Computed values

At the VASP (PBE) with the Peierls-Nabarro model level, unstrained W-10Re alloy shows a modulus of rigidity of 158 GPa, a shear modulus ½(C_11 − C_12) of 164 GPa and a Peierls-Nabarro (P-N) stress τPN of 3.73 GPa.
At the VASP (PBE) with frozen cores level, unstrained W-4Os alloy shows a modulus of rigidity of 156 GPa, a shear modulus ½(C_11 − C_12) of 163 GPa and a Peierls-Nabarro (P-N) stress τPN of 1.00 GPa.